formula, system, functional, remark, result
m-phase HfO2 (P21/c) with a cerium content of 6.25% of all cations, "coherent with the (111) plane of the polar phase at +3% biaxial strain, in its own most stable orientation, one SQS supercell (Hf30Ce2O64)", DFT (PBEsol), not checked against measurements, "εr^S (static, mean) 20.7; ε⊥ at constant strain (long axis ≈55°, twofold axis ≈55° to the film normal, normal within the obtuse monoclinic angle) 20.9; average high-frequency dielectric constant ε∞ 5.26; lowest principal static dielectric constant at constant strain 17.0; intermediate principal static dielectric constant at constant strain 21.6; highest principal component of the static clamped-strain permittivity 23.4"
polar orthorhombic (Pca21) Hf0.5Zr0.5O2 with Y on 6.25% of the cation sites and compensating vacancies on 1.56% of the O sites, "(001)-oriented film at -1% biaxial strain, single Hf15Zr15Y2O63 special quasirandom structure", DFT (PBEsol), not checked against measurements, "εr^S (static, mean) 23.3; low-frequency dielectric constant along the growth direction at constant strain 25.1; average high-frequency dielectric constant ε∞ 5.24; static k value along the long a-axis at fixed strain 20.3; static dielectric tensor component ε22 at constant strain 24.6; ε33^S (static, polar axis c) 25.1"
polar orthorhombic (Pca21) ZrO2 with Sn on 3.12% of the cation sites, "zero pressure, one Zr31SnO64 SQS", DFT (PBEsol), -, "εr^S (static, mean) 26.3; static k value along the long a-axis at fixed strain 22.4; static dielectric tensor component ε22 at constant strain 28.7; ε33^S (static, polar axis c) 27.8"
t-ZrO2 (space group P42/nmc) with 3.12% Ge on cation sites and 1.56% uncompensated V_O per O site, "zero pressure, one Zr31GeO63 SQS", DFT-LDA, the same calculation in r2SCAN+rVV10 missed its lab check, "εr^S (static, mean) 37.6; lowest principal static dielectric constant at constant strain 22.3; intermediate principal static dielectric constant at constant strain 43.9; highest principal component of the static clamped-strain permittivity 46.7"
"(In, Ta) co-doped monoclinic HfO2 (P21/c) with 3.12% In and 3.12% Ta on the cation sites", "zero pressure, one Hf30InTaO64 SQS", HSE06 hybrid DFT, -, "εr^S (static, mean) 17.2; lowest principal static dielectric constant at constant strain 14.5; intermediate principal static dielectric constant at constant strain 17.7; highest principal component of the static clamped-strain permittivity 19.5"
t-phase ZrO2 (P42/nmc) doped with 3.12% La (cation-site basis) and 1.56% Cl (anion-site basis), "zero pressure, one Zr31LaO63Cl SQS", DFT (PBEsol), "the same calculation in r2SCAN+rVV10 missed its lab check; the tetragonal cell is distorted, and is tetragonal only on average; functionals disagree widely", "εr^S (static, mean) 49.5; lowest principal static dielectric constant at constant strain 22.2; intermediate principal static dielectric constant at constant strain 53.7; highest principal component of the static clamped-strain permittivity 72.6"
polar orthorhombic (Pca21) HfO2 with Sc on 6.25% of the cation sites and compensating vacancies on 1.56% of the O sites, "(111)-oriented film at +1% biaxial strain, single Hf30Sc2O63 special quasirandom structure", r2SCAN+rVV10, not checked against measurements, "εr^S (static, mean) 21.8; low-frequency dielectric constant along the growth direction at constant strain 20.9; average high-frequency dielectric constant ε∞ 4.69; static k value along the long a-axis at fixed strain 19.2; static dielectric tensor component ε22 at constant strain 23.2; ε33^S (static, polar axis c) 23.1"
perovskite SrZrO3 with 2 Ba for Sr in 8 formula units, "one quasi-random cell, stress-free, space group P21/m, pseudocubic axes a ≤ b ≤ c, single domain at 0 K and fixed strain", DFT (PBEsol), the same calculation in r2SCAN+rVV10 missed its lab check, mean static relative permittivity 41.4; static k-value in the a direction 42.8; static relative permittivity along the b axis 44.0; c-axis static κ 37.3
"ZrO2 (polar orthorhombic, No. 29) doped with In and Ta on 12.5% and 12.5% of the cation sites respectively", "zero pressure, one Zr24In4Ta4O64 SQS", r2SCAN+rVV10, -, "εr^S (static, mean) 25.2; static k value along the long a-axis at fixed strain 21.6; static dielectric tensor component ε22 at constant strain 27.1; ε33^S (static, polar axis c) 26.8"
"(Al, Ta) co-doped monoclinic Hf0.5Zr0.5O2 (P21/c) with 6.25% Al and 6.25% Ta on the cation sites", "coherent with the (001) plane of the polar phase at -2% biaxial strain, in its own most stable orientation, one SQS supercell (Hf14Zr14Al2Ta2O64)", r2SCAN meta-GGA, not checked against measurements, "εr^S (static, mean) 18.7; zero-frequency out-of-plane permittivity, strain-clamped, with the long axis along the film normal and an in-plane twofold axis 15.9; average high-frequency dielectric constant ε∞ 4.72; lowest principal static dielectric constant at constant strain 15.6; intermediate principal static dielectric constant at constant strain 20.1; highest principal component of the static clamped-strain permittivity 20.4"
tetragonal (P42/nmc) Hf0.5Zr0.5O2 with Y on 12.5% of the cation sites and compensating vacancies on 3.12% of the O sites, "clamped to the polar phase's (111) plane at +2% biaxial strain, in its own lowest orientation, one quasi-random Hf14Zr14Y4O62 cell", DFT (PBEsol), "the same calculation in r2SCAN+rVV10 missed its lab check; the tetragonal cell is distorted, and is tetragonal only on average", "εr^S (static, mean) 30.6; clamped out-of-plane static dielectric constant, with the fourfold axis tilted about 55° from the normal 25.0; lowest principal static dielectric constant at constant strain 23.3; intermediate principal static dielectric constant at constant strain 29.4; highest principal component of the static clamped-strain permittivity 39.3"
polar orthorhombic (Pca21) ZrO2 with Be on 3.12% of the cation sites and compensating vacancies on 1.56% of the O sites, "(001)-oriented film at -2% biaxial strain, single Zr31BeO63 special quasirandom structure", r2SCAN+rVV10, not checked against measurements, "εr^S (static, mean) 25.8; low-frequency dielectric constant along the growth direction at constant strain 32.0; average high-frequency dielectric constant ε∞ 4.98; static k value along the long a-axis at fixed strain 20.4; static dielectric tensor component ε22 at constant strain 25.1; ε33^S (static, polar axis c) 32.0"
polar orthorhombic (Pca21) HfO2 with Y on 6.25% of the cation sites and compensating vacancies on 1.56% of the O sites, "zero pressure, one Hf30Y2O63 SQS", r2SCAN+rVV10, -, "εr^S (static, mean) 21.0; static k value along the long a-axis at fixed strain 18.6; static dielectric tensor component ε22 at constant strain 22.3; ε33^S (static, polar axis c) 22.1"
polar orthorhombic (Pca21) Hf0.5Zr0.5O2 with Yb on 6.25% of the cation sites and compensating vacancies on 1.56% of the O sites, "zero pressure, one Hf15Zr15Yb2O63 SQS", r2SCAN meta-GGA, -, "εr^S (static, mean) 23.3; static k value along the long a-axis at fixed strain 20.2; static dielectric tensor component ε22 at constant strain 24.8; ε33^S (static, polar axis c) 25.0"
tetragonal (P42/nmc) HfO2 with Si on 3.12% of the cation sites, "stress-free, one quasi-random Hf31SiO64 cell", DFT-LDA, "the same calculation in r2SCAN+rVV10 missed its lab check; the cell is held, and may deform if free; functionals disagree widely", "εr^S (static, mean) 44.1; lowest principal static dielectric constant at constant strain 20.5; intermediate principal static dielectric constant at constant strain 55.4; highest principal component of the static clamped-strain permittivity 56.4"
a (001) superlattice of rutile TiO2 and HfO2, "3 and 1 cation planes in turn, stress-free, space group Imma, the ideal rutile cell's axes a ≤ b, single domain at 0 K and fixed strain", r2SCAN+rVV10 with PBEsol's Born charges and ε∞, this method missed its lab check; undoped rutile TiO2 comes out much too soft, mean static relative permittivity 130; out-of-plane εs 256; static k-value in the a direction 66.9; static relative permittivity along the b axis 66.9; c-axis static κ 256
tetragonal (P42/nmc) HfO2, stress-free, HSE06 hybrid DFT, the same calculation in r2SCAN+rVV10 missed its lab check; functionals disagree widely, "εr^S (static, mean) 81.3; lowest principal static dielectric constant at constant strain 17.1; intermediate principal static dielectric constant at constant strain 113.3; highest principal component of the static clamped-strain permittivity 113.3"
"tantalum-doped TiO2 (anatase) with titanium vacancies (Ti sites per 16 f.u.: 4 substituted, 1 empty)", "lowest-energy configuration found, relaxed to zero stress, space group C2, parent anatase axes with a ≤ b, single domain at 0 K and constant strain", DFT-LDA, "the same calculation in r2SCAN+rVV10 missed its lab check; functionals disagree over twofold along one direction; functionals disagree on whether it's polar; the cell is polar, so this may be a frozen ferroelectric's response", mean static relative permittivity 55.6; static k-value in the a direction 71.7; static relative permittivity along the b axis 71.7; c-axis static κ 23.6
perovskite BaTiO3 with 1 Ti replaced by Hf in a supercell of 8 formula units, "R3m symmetry, cell clamped at its zero-stress size and shape, pseudocubic a ≤ b ≤ c, single domain, T = 0 K", r2SCAN+rVV10 with PBEsol's Born charges and ε∞, "this method missed its lab check; the cell is polar, so this may be a frozen ferroelectric's response", mean static relative permittivity 40.6; static k-value in the a direction 40.6; static relative permittivity along the b axis 40.6; c-axis static κ 40.6
rutile TiO2 with 2 Sc for Ti and 1 O vacancy in 8 formula units, "lowest arrangement found, (101) film clamped to the lattice of RuO2, space group P1, the ideal rutile cell's axes, single domain at 0 K and fixed strain", DFT (PBEsol), the same calculation in r2SCAN+rVV10 missed its lab check; undoped rutile TiO2 comes out much too soft, mean static relative permittivity 38.2; through-thickness static relative permittivity 45.1; static k-value in the a direction 37.3; static relative permittivity along the b axis 34.8; c-axis static κ 42.4
tetragonal (P42/nmc) ZrO2 with Sr on 6.25% of the cation sites and compensating vacancies on 3.12% of the O sites, "clamped to the polar phase's (001) plane at 0% biaxial strain, in its own lowest orientation, one quasi-random Zr30Sr2O62 cell", DFT (PBEsol), "the same calculation in r2SCAN+rVV10 missed its lab check; the tetragonal cell is distorted, and is tetragonal only on average", "εr^S (static, mean) 36.7; strain-clamped static relative permittivity normal to the film, fourfold axis perpendicular to the film normal 40.9; lowest principal static dielectric constant at constant strain 24.5; intermediate principal static dielectric constant at constant strain 35.5; highest principal component of the static clamped-strain permittivity 50.0"
tetragonal (P42/nmc) HfO2 with N on 3.12% of the anion sites and compensating vacancies on 1.56% of the O sites, "clamped to the polar phase's (111) plane at +2% biaxial strain, in its own lowest orientation, Hf32O61N2 cell", DFT-LDA, "the same calculation in r2SCAN+rVV10 missed its lab check; the tetragonal cell is distorted, and is tetragonal only on average", "εr^S (static, mean) 26.8; clamped out-of-plane static dielectric constant, with the fourfold axis tilted about 55° from the normal 24.6; lowest principal static dielectric constant at constant strain 20.7; intermediate principal static dielectric constant at constant strain 28.7; highest principal component of the static clamped-strain permittivity 31.0"
"Al-substituted rutile TiO2 (12-f.u. supercell, 4 Al_Ti, 2 oxygen vacancies)", "lowest arrangement found, stress-free, space group Pmma, the ideal rutile cell's axes a ≤ b, single domain at 0 K and fixed strain", r2SCAN+rVV10 with PBEsol's Born charges and ε∞, this method missed its lab check; undoped rutile TiO2 comes out much too soft, mean static relative permittivity 27.3; static k-value in the a direction 20.5; static relative permittivity along the b axis 20.5; c-axis static κ 41.0
monoclinic P21/c ZrO2 with 6.25% cation-site Be doping and 3.12% of O sites vacant for charge compensation, "zero pressure, one Zr30Be2O62 SQS", r2SCAN meta-GGA, -, "εr^S (static, mean) 18.6; lowest principal static dielectric constant at constant strain 16.0; intermediate principal static dielectric constant at constant strain 19.2; highest principal component of the static clamped-strain permittivity 20.6"
polar orthorhombic (Pca21) ZrO2 with Ce on 12.5% of the cation sites, "(001)-oriented film at 0% biaxial strain, single Zr28Ce4O64 special quasirandom structure", DFT-LDA, not checked against measurements, "εr^S (static, mean) 27.8; low-frequency dielectric constant along the growth direction at constant strain 31.3; average high-frequency dielectric constant ε∞ 5.81; static k value along the long a-axis at fixed strain 23.3; static dielectric tensor component ε22 at constant strain 28.9; ε33^S (static, polar axis c) 31.3"
"tetragonal (P42/nmc) ZrO2 with Al on 3.12% of the cation sites, Sc on 3.12% of the cation sites and compensating vacancies on 1.56% of the O sites", "stress-free, one quasi-random Zr30AlScO63 cell", DFT-LDA, the same calculation in r2SCAN+rVV10 missed its lab check, "εr^S (static, mean) 36.3; lowest principal static dielectric constant at constant strain 23.5; intermediate principal static dielectric constant at constant strain 40.2; highest principal component of the static clamped-strain permittivity 45.1"
monoclinic (P21/c) HfO2 with Si on 6.25% of the cation sites, "clamped to the polar phase's (111) plane at +1% biaxial strain, in its own lowest orientation, one quasi-random Hf30Si2O64 cell", r2SCAN meta-GGA, not checked against measurements; the monoclinic phase is strongly distorted, "εr^S (static, mean) 25.4; εr,⊥ (static, clamped), long axis ~55° and twofold axis ~55° to the film's normal, normal within its acute angle 22.2; average high-frequency dielectric constant ε∞ 4.46; lowest principal static dielectric constant at constant strain 16.9; intermediate principal static dielectric constant at constant strain 24.7; highest principal component of the static clamped-strain permittivity 34.7"
"tetragonal (P42/nmc) ZrO2 with Al on 6.25% of the cation sites, Gd on 6.25% of the cation sites and compensating vacancies on 3.12% of the O sites", "stress-free, one quasi-random Zr28Al2Gd2O62 cell", r2SCAN meta-GGA, the same calculation in r2SCAN+rVV10 missed its lab check, "εr^S (static, mean) 34.3; lowest principal static dielectric constant at constant strain 28.7; intermediate principal static dielectric constant at constant strain 31.6; highest principal component of the static clamped-strain permittivity 42.5"
"TiO2 in the rutile structure with Ti partially replaced by Ca and Ta (1 and 2, respectively, in 8 formula units)", "clamped single-domain crystal at 0 K, lowest-energy atomic arrangement found, optimized at zero stress, space group Cm, referred to ideal rutile axes a ≤ b", DFT-LDA, "the same calculation in r2SCAN+rVV10 missed its lab check; the cell is polar, so this may be a frozen ferroelectric's response; undoped rutile TiO2 comes out much too soft", mean static relative permittivity 84.4; static k-value in the a direction 89.7; static relative permittivity along the b axis 89.7; c-axis static κ 73.9
"ZrO2 (polar orthorhombic, No. 29) doped with Sc and Mo on 6.25% and 3.12% of the cation sites respectively", "zero pressure, one Zr29Sc2MoO64 SQS", HSE06 hybrid DFT, -, "εr^S (static, mean) 26.1; static k value along the long a-axis at fixed strain 21.2; static dielectric tensor component ε22 at constant strain 28.2; ε33^S (static, polar axis c) 28.9"
"tetragonal (P42/nmc) phase of ZrO2 doped with La on 6.25% of cation sites, with 1.56% of the O sites vacant for charge compensation", "coherent with the (111) plane of the polar phase at +2% biaxial strain, in its own most stable orientation, one SQS supercell (Zr30La2O63)", DFT-LDA, "the same calculation in r2SCAN+rVV10 missed its lab check; the tetragonal cell is distorted, and is tetragonal only on average", "εr^S (static, mean) 35.7; clamped out-of-plane static dielectric constant, with the fourfold axis tilted about 55° from the normal 27.9; lowest principal static dielectric constant at constant strain 22.6; intermediate principal static dielectric constant at constant strain 32.6; highest principal component of the static clamped-strain permittivity 51.8"
"Ge-doped Pca21 ZrO2, 12.5% of cation sites, with (100)-layered dopants occupying adjacent cation planes in sequence", "σ = 0, Zr28Ge4O64 supercell", DFT-LDA, -, "εr^S (static, mean) 24.8; static k value along the long a-axis at fixed strain 20.5; static dielectric tensor component ε22 at constant strain 25.9; ε33^S (static, polar axis c) 28.1"